According to r²SCAN+rVV10, B2 Pd2 Pt1 [C2, monoclinic] has a density of states within about 0.4 eV of the Fermi level of 0.155 states/eV per atom.

According to PBEsol, a neutral Ge-site vacancy in Fe1 Ge3 Mn4 [P-31m, trigonal] (32-site supercell) has a density of states within about 0.4 eV of the Fermi level of 0.761 states/eV per atom, a spin polarisation near the Fermi level of -18.87 %, a net spin moment of the cell of 50 μB and a largest spin moment on one atom of 3.284 μB.

According to HSEsol, a neutral N-site vacancy (next to 6 Ti) in C1 N4 Nb1 Ti4 [I4/mmm, tetragonal] (50-site supercell) has a density of states within about 0.4 eV of the Fermi level of 0.328 states/eV per atom.

According to optB86b-vdW, FePd4Co2Pt2 [C2/m] has a density of states within about 0.4 eV of the Fermi level of 1.109 states/eV per atom, a spin polarisation near the Fermi level of -51.22 % and a largest spin moment on one atom of 3.019 μB.

According to PBEsol, Ag3 Cu2 Rh4 [Immm, orthorhombic] has a density of states within about 0.4 eV of the Fermi level of 1.188 states/eV per atom and an energy of mixing from Rh4Cu5 and Rh4Ag5 in the I4/mmm structure of 34.86 meV/atom.

At the r²SCAN+SOC level, Te incorporated on the P sublattice in La1 P2 Pd4 [P42/mnm, tetragonal] (on 1 of 8 sublattice sites) shows a density of states within about 0.4 eV of the Fermi level of 0.599 states/eV per atom.

According to PBEsol, UBC [Cmcm] has a density of states within about 0.4 eV of the Fermi level of 1.118 states/eV per atom.

At the r2SCAN level, a neutral Y-site vacancy (20-fold site) in Al7 Y3 Zn2 [R-3m, rhombohedral] (48-site supercell) shows a density of states within about 0.4 eV of the Fermi level of 0.300 states/eV per atom.